First-principles data

- Cl-terminated Si(100)-(2×1) (initially one Cl per dimer atom) with 0.8 Cl atoms per nm² replaced by F, recoil ejection of F from the surface, outward normal impulse on the fluorine atom, bound to 1 surface silicon atom and recessed 0.44 Å from the highest atom, 1.18 nm² simulation cell at 0 K: r2SCAN molecular dynamics (remark: not checked against measurements) residual outward Ek of escaped F (est., E_recoil = 6.88 eV) 0.20 eV, residual outward Ek of escaped F (est., E_recoil = 8.357 eV) 1.95 eV